Simulation summary

Task: estimate the r²SCAN-D4/SMD//B3LYP-D4 result for the aqueous cleavage of the Si-B bond of SiH2(OH)-BH3⁻ (a cluster model of boron-doped silicon) by water (helped by H3PO4) (3 additional explicit water molecules, 1 M etchant, direct pathway without adduct formation) (remark: this method missed its lab check).
Answer: Gibbs free energy of the reactant complex relative to the separated reactants at 25 °C 6.6 kJ/mol, G(TS1) − G(separated reactants) for H transfer at 25 °C 59.8 kJ/mol, intermediate Gibbs free energy w.r.t. reactants at infinite separation (unbroken bond, 25 °C) 7.1 kJ/mol, ΔG‡_TS2 vs. infinitely separated reactants, Si-O formation with Si-B scission, 25 °C 22.8 kJ/mol and Gibbs free energy of the product complex relative to the separated reactants at 25 °C -72.6 kJ/mol